Relaxed structures from a DFT study of an adatom of Ni on the Se face on free-standing monolayer WSSe (Janus 2H)

They can include metastable forms and reference structures, such as a clean host or a free molecule. Learned potentials proposed many of the starting structures, and made any amorphous part.

A slab (NiS36Se36W36, charge +1, net moment 1 μB), relaxed in rev-vdW-DF2:
109
Lattice="19.4273 0 0 -9.7137 16.8245 0 0 0 19" pbc="T T F"
Ni 19.425 0 7.325
Se 0 2.004 8.309
Se -7.976 15.828 8.316
Se 7.975 15.828 8.316
Se 3.263 1.88 8.369
Se 6.491 1.871 8.406
Se 9.714 1.869 8.416
Se 12.936 1.871 8.406
Se 16.164 1.88 8.369
Se -1.636 4.699 8.396
Se 1.636 4.699 8.396
Se 4.868 4.685 8.405
Se 8.099 4.675 8.414
Se 11.328 4.675 8.414
Se 14.559 4.685 8.405
Se -3.242 7.485 8.41
Se 0 7.487 8.406
Se 3.242 7.485 8.411
Se 6.476 7.478 8.414
Se 9.714 7.475 8.413
Se 12.951 7.477 8.414
Se -4.851 10.275 8.411
Se -1.617 10.281 8.415
Se 1.617 10.281 8.415
Se 4.851 10.275 8.411
Se 8.09 10.269 8.403
Se 11.337 10.269 8.403
Se -6.457 13.058 8.393
Se -3.229 13.08 8.409
Se 0 13.084 8.416
Se 3.229 13.08 8.409
Se 6.457 13.058 8.393
Se 9.714 13.065 8.369
Se -4.823 15.889 8.397
Se -1.609 15.887 8.413
Se 1.609 15.887 8.413
Se 4.823 15.889 8.397
W 0 0.004 10.032
W 3.248 0.02 10.088
W 6.486 0.001 10.124
W 9.714 0 10.133
W 12.941 0.001 10.124
W 16.179 0.02 10.088
W 1.645 2.796 10.086
W 4.861 2.807 10.11
W 8.096 2.807 10.13
W 11.331 2.807 10.13
W 14.566 2.807 10.11
W 17.782 2.796 10.086
W 0 5.611 10.112
W 3.245 5.613 10.121
W 6.481 5.609 10.129
W 9.714 5.611 10.133
W 12.946 5.609 10.129
W 16.182 5.613 10.121
W -4.858 8.413 10.131
W -1.62 8.41 10.128
W 1.62 8.41 10.128
W 4.858 8.413 10.131
W 8.095 8.41 10.128
W 11.332 8.41 10.128
W -3.237 11.214 10.13
W 0 11.216 10.133
W 3.237 11.214 10.13
W 6.474 11.208 10.121
W 9.714 11.214 10.107
W 12.953 11.208 10.121
W -4.856 14.019 10.113
W -1.62 14.02 10.131
W 1.619 14.02 10.131
W 4.855 14.019 10.114
W 8.101 14.004 10.084
W 11.327 14.003 10.084
S 0 1.843 11.589
S 3.239 1.869 11.645
S 16.188 1.869 11.645
S -1.618 4.657 11.646
S 1.618 4.657 11.646
S -6.486 13.092 11.649
S 6.486 13.092 11.649
S 9.714 13.092 11.638
S -8.12 15.902 11.59
S -4.868 15.895 11.65
S 4.868 15.895 11.65
S 8.121 15.902 11.59
S 6.471 1.871 11.665
S 9.714 1.872 11.675
S 12.956 1.871 11.665
S 4.858 4.67 11.664
S 8.096 4.674 11.675
S 11.331 4.674 11.675
S 14.569 4.67 11.664
S -3.239 7.475 11.672
S 0 7.469 11.666
S 3.239 7.475 11.672
S 6.477 7.477 11.673
S 9.714 7.481 11.675
S 12.951 7.477 11.673
S -4.859 10.283 11.672
S -1.619 10.279 11.673
S 1.619 10.279 11.673
S 4.859 10.283 11.672
S 8.1 10.286 11.663
S 11.327 10.286 11.663
S -3.246 13.088 11.668
S 0 13.086 11.674
S 3.246 13.088 11.668
S -1.62 15.889 11.675
S 1.62 15.889 11.675

A slab (NiS36Se36W36), relaxed in rev-vdW-DF2:
109
Lattice="19.4273 0 0 -9.7137 16.8245 0 0 0 19" pbc="T T F"
Ni 0 0 7.347
Se 0 2.004 8.285
Se -7.978 15.823 8.285
Se 7.978 15.823 8.285
Se 3.253 1.878 8.351
Se 6.487 1.87 8.384
Se 9.714 1.869 8.393
Se 12.94 1.87 8.384
Se 16.174 1.878 8.35
Se -1.633 4.701 8.373
Se 1.633 4.702 8.373
Se 4.863 4.683 8.384
Se 8.097 4.675 8.392
Se 11.33 4.675 8.392
Se 14.564 4.683 8.384
Se -3.24 7.486 8.392
Se 0 7.487 8.39
Se 3.24 7.486 8.392
Se 6.475 7.478 8.393
Se 9.714 7.475 8.392
Se 12.952 7.478 8.393
Se -4.851 10.276 8.392
Se -1.617 10.283 8.396
Se 1.617 10.283 8.396
Se 4.851 10.276 8.392
Se 8.09 10.271 8.384
Se 11.337 10.271 8.384
Se -6.458 13.06 8.373
Se -3.229 13.081 8.39
Se 0 13.084 8.396
Se 3.229 13.081 8.39
Se 6.458 13.06 8.373
Se 9.714 13.069 8.35
Se -4.826 15.888 8.373
Se -1.611 15.887 8.392
Se 1.611 15.887 8.392
Se 4.826 15.888 8.373
W 0 0 10.003
W 3.251 0.013 10.066
W 6.482 0.001 10.101
W 9.714 0 10.11
W 12.945 0.001 10.101
W 16.176 0.013 10.066
W 1.637 2.81 10.066
W 4.858 2.805 10.087
W 8.096 2.805 10.106
W 11.331 2.805 10.106
W 14.569 2.805 10.087
W 17.79 2.809 10.065
W -3.242 5.613 10.101
W 0 5.609 10.092
W 3.242 5.614 10.102
W 6.477 5.609 10.106
W 9.714 5.608 10.109
W 12.95 5.609 10.106
W -4.857 8.412 10.11
W -1.619 8.413 10.109
W 1.619 8.413 10.109
W 4.857 8.412 10.11
W 8.095 8.411 10.106
W 11.332 8.411 10.106
W -6.473 11.21 10.101
W -3.237 11.215 10.109
W 0 11.216 10.112
W 3.237 11.215 10.109
W 6.473 11.21 10.101
W 9.714 11.215 10.087
W -4.856 14.02 10.092
W -1.618 14.02 10.109
W 1.618 14.02 10.109
W 4.856 14.02 10.092
W 8.099 14.002 10.066
W 11.328 14.002 10.065
S 0 1.842 11.563
S 3.232 1.866 11.617
S 6.47 1.871 11.641
S 9.714 1.871 11.65
S 12.958 1.871 11.64
S 16.195 1.866 11.616
S -1.618 4.663 11.629
S 1.618 4.663 11.629
S 4.855 4.667 11.641
S 8.094 4.673 11.65
S 11.333 4.673 11.65
S 14.572 4.667 11.64
S 0 7.47 11.645
S 6.477 7.477 11.65
S 9.714 7.478 11.65
S 12.95 7.477 11.65
S 8.1 10.286 11.64
S 11.328 10.286 11.64
S -6.485 13.092 11.629
S -3.244 13.089 11.645
S 3.244 13.089 11.646
S 6.484 13.092 11.629
S 9.714 13.093 11.616
S -8.119 15.904 11.563
S -4.867 15.894 11.629
S 4.866 15.894 11.629
S 8.119 15.904 11.563
S -3.238 7.476 11.65
S 3.238 7.476 11.65
S -4.858 10.283 11.65
S -1.62 10.281 11.653
S 1.62 10.281 11.653
S 4.859 10.283 11.65
S 0 13.087 11.653
S -1.621 15.891 11.65
S 1.621 15.891 11.65

A slab (NiS36Se36W36, charge -1, net moment 1 μB), relaxed in rev-vdW-DF2:
109
Lattice="19.4273 0 0 -9.7137 16.8245 0 0 0 19" pbc="T T F"
Ni 0 0 7.304
Se 0 1.982 8.299
Se -7.998 15.833 8.301
Se 7.997 15.834 8.3
Se 3.248 1.875 8.387
Se 6.484 1.871 8.429
Se 9.714 1.87 8.435
Se 12.944 1.872 8.428
Se 16.179 1.876 8.387
Se -1.63 4.696 8.417
Se 1.629 4.695 8.416
Se 4.863 4.678 8.428
Se 8.097 4.674 8.435
Se 11.33 4.675 8.435
Se 14.564 4.679 8.429
Se -3.239 7.484 8.436
Se -0.001 7.485 8.431
Se 3.238 7.483 8.436
Se 6.476 7.476 8.434
Se 9.713 7.474 8.435
Se 12.95 7.477 8.435
Se -4.853 10.278 8.436
Se -1.617 10.283 8.436
Se 1.616 10.283 8.436
Se 4.852 10.278 8.436
Se 8.092 10.274 8.429
Se 11.334 10.274 8.429
Se -6.462 13.066 8.417
Se -3.231 13.082 8.431
Se 0 13.083 8.436
Se 3.231 13.082 8.431
Se 6.462 13.066 8.417
Se 9.713 13.074 8.387
Se -4.833 15.887 8.418
Se -1.613 15.888 8.436
Se 1.613 15.888 8.436
Se 4.832 15.888 8.417
W -0.001 0 10.034
W 3.238 0.008 10.108
W 6.481 0.001 10.145
W 12.946 0.002 10.145
W 16.189 0.009 10.108
W 1.627 2.8 10.107
W 4.857 2.803 10.134
W 14.57 2.805 10.134
W 17.8 2.8 10.107
W 0 5.608 10.135
W 3.242 5.611 10.144
W 6.478 5.608 10.15
W 16.185 5.612 10.145
W 6.474 11.211 10.145
W 9.713 11.216 10.135
W 12.952 11.211 10.145
W -4.857 14.02 10.136
W 4.857 14.021 10.135
W 8.102 14.017 10.108
W 11.325 14.015 10.108
W 9.714 -0.001 10.153
W 8.096 2.805 10.15
W 11.331 2.806 10.15
W 9.713 5.608 10.153
W 12.949 5.609 10.15
W -4.857 8.413 10.153
W -1.618 8.415 10.151
W 1.618 8.414 10.151
W 4.856 8.412 10.153
W 8.095 8.41 10.15
W 11.331 8.41 10.15
W -3.236 11.216 10.151
W 0 11.216 10.154
W 3.235 11.216 10.151
W -1.618 14.018 10.152
W 1.617 14.019 10.151
S 0 1.833 11.61
S -8.127 15.908 11.61
S 8.126 15.909 11.61
S 3.228 1.863 11.657
S 6.469 1.871 11.685
S 9.714 1.869 11.693
S 12.959 1.872 11.684
S 16.199 1.864 11.656
S -1.616 4.657 11.669
S 1.615 4.657 11.669
S 4.855 4.666 11.684
S 8.094 4.673 11.694
S 11.333 4.673 11.694
S 14.572 4.667 11.684
S -3.237 7.476 11.692
S 0 7.469 11.688
S 3.236 7.475 11.691
S 6.475 7.477 11.693
S 9.713 7.478 11.694
S 12.951 7.478 11.693
S -4.858 10.284 11.692
S -1.619 10.282 11.696
S 1.618 10.281 11.695
S 4.857 10.283 11.692
S 8.099 10.286 11.684
S 11.327 10.287 11.684
S -6.488 13.097 11.67
S -3.245 13.09 11.689
S 0 13.086 11.696
S 3.244 13.09 11.688
S 6.488 13.097 11.669
S 9.713 13.097 11.657
S -4.873 15.895 11.67
S -1.621 15.889 11.693
S 1.621 15.89 11.692
S 4.873 15.895 11.669
